- a-SiO2 terminated by OH at an areal density of 4.1 nm⁻², band of the wag of CH2 bonded to C and N (mixed with the umbrella of CH3 bonded to C; twist of CH2 bonded to C and N; one mode per cell) at the reacting site after the step O-H* + (O)2Hf(NEtMe)2* → (O)3Hf(NEtMe)* + HNEtMe (earlier: Hf(NEtMe)4 binds at O-H and loses NEtMe as HNEtMe, then the grafted group loses NEtMe as HNEtMe to another O-H), supercell cross-section 1.5 nm²: r2SCAN+rVV10 (remark: such values missed their lab check in r2SCAN+rVV10; one small patch, and a learned potential made the glass; the product may have lower forms) harmonic vibrational wavenumber ν̃ 1377 cm^-1